formula; symmetry; case; functional; remark; result
D019 Ir3W; P6_3/mmc; point defect Y_W, 25% Y-doped; rVV10; -; average DOS within approximately ±0.4 eV of the Fermi level 0.506 states/eV per atom
2H-TaS2; -; point defect Cl_S, 1 out of 16; rVV10; -; average DOS within approximately ±0.4 eV of the Fermi level 0.550 states/eV per atom
Al8NiCoRh6; I4/mmm; -; DFT (PBEsol); -; "average DOS within approximately ±0.4 eV of the Fermi level 0.380 states/eV per atom; energy relative to the composition-weighted average of Rh3CoAl4 and Rh3NiAl4 in their P4/mmm forms 2.326 meV atom⁻¹"
ZnNi2Ca2; Immm; point defect Ca_Zn⁰, 40 atoms/cell; r2SCAN meta-GGA; -; average DOS within approximately ±0.4 eV of the Fermi level 0.496 states/eV per atom
Mo3Hf2Ge4; P2_1/c; -; r2SCAN meta-GGA; -; average DOS within approximately ±0.4 eV of the Fermi level 0.585 states/eV per atom
PdCoPt6Fe8; P-1; -; HSE12s; doubtful: the cells may differ in a second way, such as a distortion that only some of them made, so their differences needn't come from the stated change; "average DOS within approximately ±0.4 eV of the Fermi level 0.268 states/eV per atom; degree of spin polarisation around E_F -35.74 %"
V5Mn6Al; Immm; -; DFT (PBEsol); -; "average DOS within approximately ±0.4 eV of the Fermi level 0.670 states/eV per atom; degree of spin polarisation around E_F -26.64 %; max. atomic spin moment m_s 0.548 μ_B"
Ga5Ba3; P6_3/mmc; -; r2SCAN+SOC; -; average DOS within approximately ±0.4 eV of the Fermi level 0.406 states/eV per atom
tetragonal perovskite VPbO3; -; point defect N_O (1-fold site), 8.33% N-doped; TPSS; -; "average DOS within approximately ±0.4 eV of the Fermi level 0.201 states/eV per atom; degree of spin polarisation around E_F 74.86 %; total spin moment per cell 3.012 μ_B; max. atomic spin moment m_s 0.944 μ_B"
Sc3O; P6_3/mcm; point defect V_O⁰, 24 atoms/cell; mBEEF; -; average DOS within approximately ±0.4 eV of the Fermi level 1.117 states/eV per atom
Zr7As4; P-1; -; DFT (PBEsol); -; average DOS within approximately ±0.4 eV of the Fermi level 0.704 states/eV per atom
Al3Ni3PtCo; Pm; point defect V_Ni⁰ (site 1 of 3), 24 atoms/cell; r2SCAN meta-GGA; -; average DOS within approximately ±0.4 eV of the Fermi level 0.577 states/eV per atom
Al8Rh5Ir; P2/m; -; DFT (PBEsol); -; "average DOS within approximately ±0.4 eV of the Fermi level 0.426 states/eV per atom; energy relative to the composition-weighted average of Ir3Al4 and Rh3Al4 in their R-3m forms 8.023 meV atom⁻¹"
Mg9In4; I4/m; neutral In vacancy, 39-atom cell; HSE06 hybrid DFT; -; average DOS within approximately ±0.4 eV of the Fermi level 0.352 states/eV per atom
La2Pt6Ga; C2/m; -; r2SCAN meta-GGA; -; average DOS within approximately ±0.4 eV of the Fermi level 0.362 states/eV per atom
Ni2Fe2Zr7HfAs4; Cm; -; DFT (PBEsol); -; "average DOS within approximately ±0.4 eV of the Fermi level 0.796 states/eV per atom; energy relative to the composition-weighted average of Zr4FeNiAs2 and Hf4FeNiAs2 in their Pm forms -4.085 meV atom⁻¹"
Pt3NiCo2Cr2; Fmmm; -; r2SCAN meta-GGA; doubtful: the cell isn't fully relaxed; "average DOS within approximately ±0.4 eV of the Fermi level 0.931 states/eV per atom; degree of spin polarisation around E_F 22.15 %; G_Hill 48.55 GPa; Young's modulus E in the Hill approximation 125.8 GPa; frequency of the highest optical mode at Γ in the computed cell 282.8 cm^-1; max. atomic spin moment m_s 3.068 μ_B"
Y4SiSeS2; P2/m; point defect Zr_Y (next to 3 S, 1 Se and 2 Si), 1 out of 16; r2SCAN meta-GGA; -; average DOS within approximately ±0.4 eV of the Fermi level 0.334 states/eV per atom
Pd2CaSiP; I4mm; -; DFT (PBEsol); -; average DOS within approximately ±0.4 eV of the Fermi level 0.441 states/eV per atom
Ba2TiMoO6; Fm-3m; neutral Mo vacancy, 40-atom cell; HSE06 hybrid DFT; doubtful; average DOS within approximately ±0.4 eV of the Fermi level 0.102 states/eV per atom
ZnPdLaGe2; I-4m2; point defect Ni_Zn, 1 out of 5; DFT (PBEsol); -; average DOS within approximately ±0.4 eV of the Fermi level 0.350 states/eV per atom
Zr5AlSn3; P63/mcm; Si substituting for Al, 1 in 4; DFT-LDA; -; average DOS within approximately ±0.4 eV of the Fermi level 0.666 states/eV per atom
La4Ge3; I-43d; -; HSE06 hybrid DFT; doubtful; average DOS within approximately ±0.4 eV of the Fermi level 0.306 states/eV per atom
Mo6Co; I4/mmm; -; r2SCAN meta-GGA; -; "average DOS within approximately ±0.4 eV of the Fermi level 0.710 states/eV per atom; degree of spin polarisation around E_F 3.53 %; max. atomic spin moment m_s 1.926 μ_B"